PBEsol predicts that Al4PSbAs2 (space group Pm, monoclinic) has a mean interatomic distance between arsenic and its 4 nearest neighbouring atoms of 2.469 Å and a mean interatomic distance between antimony and its 4 nearest neighbouring atoms of 2.619 Å.
r2SCAN gives AlGa2InAs4 (space group Cm, monoclinic) a mean interatomic distance between arsenic and its 4 nearest neighbouring atoms of 2.504 Å.
r2SCAN gives Al3PSbAs (space group Cm, monoclinic) a mean interatomic distance between arsenic and its 4 nearest neighbouring atoms of 2.491 Å and a mean interatomic distance between antimony and its 4 nearest neighbouring atoms of 2.611 Å.
PBEsol predicts that AlGa4As3PSb (space group Cm, monoclinic) has a mean interatomic distance between arsenic and its 4 nearest neighbouring atoms of 2.459 Å and a mean interatomic distance between phosphorus and its 4 nearest neighbouring atoms of 2.389 Å.
PBEsol predicts that Ga2In4AsP2Sb3 (space group P1, triclinic) has a mean interatomic distance between arsenic and its 4 nearest neighbouring atoms of 2.605 Å.
PBE predicts that Al7P3As4 (space group C2, monoclinic) has a mean interatomic distance between arsenic and its 4 nearest neighbouring atoms of 2.474 Å.
PBE predicts that SbAsO5 (space group C2/c, monoclinic) has a mean interatomic distance between arsenic and its 4 nearest neighbouring atoms of 1.725 Å.
PBE predicts that Al2Ga2Sb3As (space group Fmm2, orthorhombic) has a mean interatomic distance between arsenic and its 4 nearest neighbouring atoms of 2.519 Å.
PBE gives Al3AsP2 (space group Cmc21, orthorhombic) a mean interatomic distance between arsenic and its 4 nearest neighbouring atoms of 2.475 Å.
PBE gives Ga3In3As5Sb (space group Pm, monoclinic) a mean interatomic distance between arsenic and its 4 nearest neighbouring atoms of 2.603 Å.